formula, symmetry, case, method, remark, surface energy γ [J/m^2]
RbAgHfTe₃, P2₁/m, (001)-oriented surface, r2SCAN+rVV10, -, 0.37
Gd₃CuO₆, P-1, (012)-oriented surface, r2SCAN+U, -, 1.16
half-Heusler MgPtSb, F-43m, (100) surface, r2SCAN meta-GGA, -, 1.13
Li₂Ni₃Zn₄, P-3m1, "(11-20)-oriented surface, spin-restricted", r2SCAN meta-GGA, -, 1.33
Ca4N2S, I41/amd, (001) surface, r2SCAN+rVV10, -, 0.92
Nb₄CuSi, P4/mcc, (001)-oriented surface, r2SCAN meta-GGA, -, 2.55
La₃Ru₈B₆, Fmmm, (010)-oriented surface, r2SCAN meta-GGA, -, 1.72
CrGeO2, R-3m, (11-3) surface, r2SCAN meta-GGA, -, 0.92
BaNi₂Al₅, Immm, "(103)-oriented surface, spin-restricted", r2SCAN meta-GGA, -, 1.20
Au₂SnSe₃, Cc, (11-1)-oriented surface, r2SCAN+rVV10, perhaps lowered by a distortion, 0.41
K2Cd3GeP4, Cm, (20-1) surface, r2SCAN meta-GGA, -, 0.36
TiTaTc₂, Fm-3m, (221)-oriented surface, r2SCAN meta-GGA, -, 3.19
AgCu2PTe4, I-42m, (103) surface, r2SCAN+rVV10, perhaps lowered by a distortion, 0.47
Pd₈Sn₂As, P4/mmm, (113)-oriented surface, DFT-LDA, -, 1.44
YPtBi, F-43m, (331) surface, r2SCAN+rVV10, -, 1.45
MgF₂, Pbca, (111)-oriented surface, r2SCAN meta-GGA, -, 0.74
Sc₁₇TiB₃₆, R-3m, (11-23)-oriented surface, r2SCAN meta-GGA, -, 2.81
Fe6Ga5, C2/m, (11-1) surface, r2SCAN meta-GGA, -, 1.71
Cs8In2O7, P21/c, (100) surface, r2SCAN meta-GGA, -, 0.28
PdPt₆Cu, Fm-3m, (111)-oriented surface, r2SCAN meta-GGA, -, 1.68
orthorhombic perovskite YInO₃, -, (100)-oriented surface, r2SCAN+rVV10, -, 1.58
CuV(PO₄)₂, P-1, (01-1)-oriented surface, r2SCAN+U+rVV10, -, 0.98
Mg₂Ni₃Si Laves phase, -, "(21-31)-oriented surface, spin-restricted", r2SCAN+rVV10, -, 2.18
AsSe₂, C2, (11-2)-oriented surface, r2SCAN+rVV10, -, 0.37